At the r2SCAN level, potassium diiodoaurate (KAuI<sub>2</sub>) (C2/m, No. 12) shows an average distance from the K site to its 2 nearest neighbors of 3.566 Å.